Compound; Symmetry; Theory; Remark; C11 [GPa]; C12 [GPa]; C13 [GPa]; C33 [GPa]; C44 [GPa]
InGa3N3Sb; P3m1; PET-OMAD-S (machine-learned potential); doubtful: the cell is unstable against strain in DFT; 168.7; 72.74; 37.12; 132.7; -13.86
lithium cobalt oxide (LiCoO2); P63/mmc; PBEsol; -; 348.6; 106.1; 73.92; 269.9; -4.42